PBEsol on r2SCAN+rVV10 geometries gives rocksalt-structured MgO ((111) film clamped to the lattice of TiN, space group R-3m, pseudocubic axes a ≤ b ≤ c) (remark: not checked against measurements; functionals give different space groups) an average BEC of Mg along a of 1.97 e, an average Born effective charge of Mg along the b axis of 1.97 e, an average Born effective charge of Mg along the c axis of 1.97 e, an average BEC of O along a of -1.97 e, an average Born effective charge of O along the b axis of -1.97 e and an average Born effective charge of O along the c axis of -1.97 e.

rev-vdW-DF2 predicts that the TaN(10-11) surface reaction Ta(NH)Cl3* → TaNCl3* + H* (ε phase, N-terminated slab) has a N–H distance in the transition state, breaking bond of 1.35 Å, a ν_imag of the transition state (magnitude, slab frozen) of 1323 1/cm, a net atomic Bader charges summed over the adsorbate in the transition state of -1.03 e and a zero-point vibrational energy correction to the forward reaction barrier of -0.20 eV.

DFT (r2SCAN) predicts that an added hydrogen atom in amorphous WN (single cell, lowest-energy site, N neighbors at 1.03, 2.38 and 2.49 Å, no ZPE) (remark: not checked against measurements; a learned potential made the glass) has an absorption energy per atom at the most stable site relative to H2 gas of -0.38 eV.

RPBE-D3//r2SCAN+rVV10 predicts that EtSH adsorbed on bare amorphous InGaZnO4 (coverage 0.86 per nm², intact) (remark: not checked against measurements; one small patch, and a learned potential made the glass; at best metastable, as a reacted form is lower in r2SCAN+rVV10) has an energy of adsorption, negative when adsorption is favorable of -1.02 eV.

HSE06 on r2SCAN geometries predicts that an H atom (of a hydroxyl; nearest O at 1.018 and 1.58 Å; its O has Zn at 2.13 Å (which has 4 O), In at 2.17 Å (5 O), In at 2.39 Å (5 O)) at interstitial H (charge +1; as a hydroxyl; nearest metals In at 2.5 Å, Zn at 2.5 Å, In at 2.7 Å, In at 2.7 Å and Zn at 2.7 Å) in amorphous 1:1:2 indium-gallium-zinc oxide (remark: such values missed their lab check, which had only other elements; a learned potential made the glass) has an electric quadrupole coupling constant C_Q of the ²H nucleus of 0.155 MHz and a quadrupolar asymmetry of 0.05.

LAK gives a Pt vacancy in a stack of amorphous HfO2 between Pt(111) electrodes (outermost electrode layer at interface 1, site coordinated by 1 O + 9 Pt, 9.9×10¹³ cm⁻²) (remark: one site in one model; run without spin; not checked against measurements) a formation energy at the electrode's Fermi level (against fcc Pt) of 0.06 eV.

r2SCAN+rVV10 predicts that the reaction aniline → C6H6N* + H* (by C-H scission, on the surface's metal atoms) on 0.25 ML O(hcp)/Ru(0001) in the (2×2) phase (1.01 nm² supercell) (remark: not checked against measurements) has a reaction energy to the adsorbed products relative to the separated reactants (annealed surface) of -1.18 eV.

LAK gives CaNi2P2 (calcium nickel phosphide) in I4/mmm, No. 139 (r2SCAN-optimized geometry) a ballistic-limit conductance per cross-sectional area, current crossing the (001) plane of 0.660 ×10¹⁵ S/m², a ballistic-limit conductance per cross-sectional area, current crossing the (100) plane of 0.575 ×10¹⁵ S/m², a ballistic-limit conductance per cross-sectional area, current crossing the (110) plane of 0.570 ×10¹⁵ S/m², a ballistic-limit conductance per cross-sectional area, current crossing the (101) plane of 0.594 ×10¹⁵ S/m² and a ballistic-limit conductance per cross-sectional area, current crossing the (111) plane of 0.574 ×10¹⁵ S/m².

ωB97M-V//ωB97X-D3(BJ) gives the addition reaction MoO2F2 + H2 → Mo(OH)2F2 in the gas phase (remark: not checked against measurements) a H(products) − H(reactants) at 298 K of 26.3 kJ mol⁻¹, a Gibbs free energy change for the reaction at 100 °C and 1 bar of 57.1 kJ mol⁻¹, a Gibbs free energy change for the reaction at 200 °C and 1 bar of 65.8 kJ mol⁻¹, a Gibbs free energy change for the reaction at 300 °C and 1 bar of 74.6 kJ mol⁻¹ and a Gibbs free energy change for the reaction at 400 °C and 1 bar of 83.5 kJ mol⁻¹.

scalar-relativistic CCSD(T) gives an isolated pair of neutral Cd and Ta atoms (lowest electronic state found, relative to the separate atoms) (remark: not checked against measurements; lacks spin-orbit coupling, which matters here) an interatomic potential energy U(r) at r = 1.8 Å of 10.23 eV, an interatomic potential energy U(r) at r = 2 Å of 4.848 eV, an interatomic potential energy U(r) at r = 2.2 Å of 2.099 eV, an interatomic potential energy U(r) at r = 2.4 Å of 0.757 eV, an interatomic potential energy U(r) at r = 2.6 Å of 0.136 eV and an interatomic potential energy U(r) at r = 2.8 Å of -0.116 eV.

DFT (r2SCAN) predicts that I_As in cubic gallium arsenide (in the q = +2 charge state) has a nearest-neighbor I–Ga distance (4 Ga atoms) of 2.87 Å and an I–Ga stretching force constant for the 4 nearest Ga neighbors of 1.1 eV/Å².

DFT (r2SCAN) predicts that interstitial H in monoclinic ZrO2 in P21/c (charge -1, C1 symmetry, local vibrational mode: the 2nd highest of 3) has a harmonic vibrational wavenumber of 1346 1/cm and a harmonic frequency with the defect's H replaced by D of 967 1/cm.

DFT (r2SCAN) predicts that H_i in ferroelectric orthorhombic hafnium oxide (in the energetically most favorable arrangement on its migration route) (remark: not checked against measurements) has a relaxation volume for q = -1, EF at the VBM of 3.5 Å^3 and a relaxation volume ΔV_rel of the -1 charge state, Fermi energy at the conduction band edge of 1.7 Å^3.

r2SCAN with HSE06 band edges gives S_N in ordered Ga0.125Al0.875N in Cm, No. 8 (ordered alloy, 4b site with 4 Al nearest neighbors at an average distance of 1.89 Å, under the growth conditions most favorable for the defect, Δμ_S = -1.55 eV and Δμ_N = -1.3 eV relative to the elemental phases) (remark: a lower state may be missing; not converged with the cell's size; not checked against measurements) a formation energy in the +1 charge state with the Fermi level at the valence band maximum of -0.23 eV and a defect formation energy with EF halfway between the VBM and CBM of 2.39 eV.

DFT (r2SCAN) predicts that an In atom (with a share of the trapped electrons; neighbours O at 2.05, 2.13, 2.23 and 2.33 Å; nearest metal In at 2.72 Å; 5.37 Å from the defect) at interstitial H (charge -1; as a hydroxyl; nearest metals Zn at 2.5 Å, Zn at 2.6 Å, Ga at 2.7 Å, In at 2.8 Å and Ga at 3.0 Å) in amorphous 2:1:1 indium-gallium-zinc oxide (remark: not checked against measurements; a learned potential made the glass; the structure isn't a minimum in HSE06; metals trap two of the electrons, and in HSE06 such forms are almost never as stable as charge +1; includes a lasting rearrangement of the glass; without the cell's charged background, about 0.2 eV higher per unit of positive charge; with the core hole its sign may differ) has an initial-state ΔBE(In 1s) vs. the In mean in the defect-free film of 0.26 eV and an initial-state In 1s core-level binding energy shift relative to the same atom in the defect-free structure of -0.30 eV.

RPBE//r2SCAN+rVV10 gives the reaction C3H8(g) → CH(CH3)2* + H* (dissociative adsorption) at two neighbouring top atoms (bare Si and bare Si) on 4H-SiC(0001), otherwise H-terminated (0.98 nm² surface cell) (remark: r2SCAN+rVV10 missed its lab check on barriers; a higher saddle may lie on the way; a spin crossing wasn't calculated) a barrier height referenced to the adsorbed state of 1.26 eV, a reverse barrier of 2.72 eV and an overall energy barrier (largest rise from any state to a later one) of 1.39 eV.